Task: estimate the RPBE result for F at the Σ3 (112)[1-10] symmetric tilt grain boundary in fcc Al (1.28 solute atoms per nm²) (remark: the same calculation in r2SCAN missed its lab check).
Answer: most negative segregation energy among the sites, from the most stable site in bulk Al (negative = attractive) -0.47 eV